Computed values

Calculations on O on As's site near the interface of Al2O3 on As-terminated In0.5Ga0.5As(001) (9.4 Å into the In0.5Ga0.5As from interface 2, the lower As-terminated (001) face of In0.5Ga0.5As against Al2O3, at a site bonded to 2 Ga + 2 In) with HSE06 (remark: one site in one model; one charge is only metastable; this method missed its lab check) yield a vertical transition level relative to the valence band maximum of In₀.₅Ga₀.₅As, q = 0 → +1 of 0.37 eV, an E_relax after vertical transition (0 → +1) of 0.50 eV and a 1D configuration coordinate offset ΔQ, charge states +1/0 of 5.2 amu^½ Å.